{"formula": "Zr2Ni2As3", "sg": "C2/m", "xc": "DFT-r2SCAN", "mean atomic volume [Å^3/atom]": 16.7}